Crystal	Symmetry	Case	Method	Calculated energy gap [eV]	measured
niobium diboride (NbB2)	P63/mmc, #194	-	HISS	0.00	NbB2 (phase not stated): band gap = 0 eV (metallic, no gap)
La2Ni2Ga	P4/mbm	(100) surface, 7.2 Å film	mBEEF	0.00	-
MgZn2NiO4	Cmmm, #65	-	HSE06	3.32	-
Ti3RhIr8	P2/m	-	LDA	0.00	-
Pt2ZnAu	C2/c, #15	-	HSE12s	0.00	-
ferroelectric orthorhombic zirconia(110) slab	-	10.9 Å thick layer	HSE06	5.17	ZrO2 (phase not stated): band gap = 5.8 eV (gate oxide)
Y2CuAl3(10-10) slab	P63/mmc, #194	9.5 Å thick layer	r2SCAN+D3(BJ)-ATM	0.00	-
Nb4VIr5	P4/mmm	(110) surface, 6.0 Å film	HSE06	0.00	-